Computed values

Within DD-RSH-CAM, LiTiRhPb in F-43m, No. 216 is found to have a calculated minimum vertical band gap of 1.864 eV.
Pb4ZnS5 in R-3m (on the lattice of Pb4CdS5) was studied in HSE06 hybrid DFT, where its calculated minimum vertical band gap equals 0.973 eV.
Li3BiO4 in I4/mmm, No. 139 was studied in TM, where its calculated minimum vertical band gap equals 1.470 eV.
Within PBE0@PBE, demicheleite-(Cl) (BiSCl) is found to have a calculated minimum vertical band gap of 3.281 eV. Measurements on it find a band gap of 1.89 eV (SbSI type).